Computed values

With PBEsol on HSE06 geometries, we obtain for the Au–Te complex (Au_Si–Te_Si) in c-silicon (charge 0, spin 1/2, about Cs symmetry, nucleus: Si with 4 Si at 2.32 to 2.36 Å, 3.84 Å from the atom with the most spin, mean of 2 alike) (remark: the isotropic part lacks core polarization) an isotropic ²⁹Si hyperfine coupling a of -20.1 MHz and an axial ²⁹Si hyperfine coupling b (A∥ = a + 2b) of -2.49 MHz.